## BaGe₃ (space group P6₃/mmc, #194)
r²SCAN results
visible transmittance T_vis at a film thickness of 10 nm: 26 %